DFT results

Ba$_2$Cu$_2$NpS$_5$ (C2/m); DFT (r2SCAN); average electron effective mass: 7.80 m_e
Cu$_4$O(PO$_4$)$_2$ (P$\bar{1}$); DFT (r2SCAN); average electron effective mass: 12.00 m_e